{"compound": "dihafnium silicide", "system": "(101) surface slab, around 10 Å in thickness", "method": "PW91+SOC", "mean density of states in a window of roughly ±0.2 eV centred on EF [states/eV per atom]": 0.656}